Calculated properties

- InGaZnO$_{4}$ in a low-density amorphous state at 4.75 g/cm³, O atom (bonded to 1 In, 1 Ga and 1 Zn; 2.61 Å from the defect) at interstitial H (charge +1; as a hydroxyl; nearest metals Ga at 2.4 Å, In at 2.6 Å, Zn at 2.8 Å, Ga at 3.2 Å and Zn at 3.3 Å): DFT-r2SCAN (remark: such values missed their lab check; a learned potential made the glass) quadrupole coupling C_Q of ¹⁷O 4.98 MHz, field-gradient asymmetry η 0.47